Computed values

InAl11Sb12 [Pmn21]
functional: r2SCAN+rVV10
crystallographic density Dx: 4.38 g/cm^3
energy above the convex hull of competing phases: 2 meV atom⁻¹
cohesive energy of the solid: 3.46 eV atom⁻¹

Mo13N18 [P-62m]
functional: DFT-r2SCAN
bulk modulus K: 326 GPa

ordered Sn0.1Ge0.2Si0.7 [I-4m2]
functional: DFT-r2SCAN
elastic shear modulus: 59 GPa
tensile modulus: 143 GPa

TbB2C2 [P4/mbm]
functional: DFT-r2SCAN
formation energy: -0.55 eV atom⁻¹

Li2ZnSnSe2S2 [Pc]
functional: derived from HSE06, and from the study of doping limits (r2SCAN, against HSE06's band edges)
Fermi energy range ΔEF between the two doping limits: 1.19 eV

Lu2Zr11C12 [P-1], H in an interstitial position
functional: DFT-r2SCAN
binding energy Eb of one inserted H atom: 1.42 eV
relaxation volume of one H interstitial: -0.3 Å^3
ΔM_tot of the cell on adding one H atom: 0.00 μB

La2Ni2S [R-3m], (01-18) face
functional: DFT-r2SCAN
γ_surf: 0.99 J m⁻²

HgBeTe2 [I-42d], (114) face
functional: r2SCAN+rVV10
γ_surf: 0.50 J m⁻²

Zr2S [P63/mmc], (10-11) face
functional: r2SCAN+rVV10
γ_surf: 2.01 J m⁻²

PdPt5 [P4/mmm]
functional: DFT-r2SCAN
remark: the magnetic order is undecided
maximum magnetic moment on an individual atom: 0.27 μB
magnetization: 0.18 T
magnitude of the spin polarisation of the Fermi-level density of states: 15 %
energy of the lowest non-ferromagnetic order relative to the ferromagnetic state: 1 meV per magnetic atom

Zr6ZnSb [Fm-3m]
functional: r2SCAN+rVV10
crystallographic density Dx: 7.25 g/cm^3
energy above the convex hull of competing phases: 63 meV atom⁻¹
cohesive energy of the solid: 5.38 eV atom⁻¹
DOS at the Fermi level: 0.75 per eV per atom

CuCd26Se26At [F-43m]
functional: HSEsol
V/N: 28.0 Å^3/atom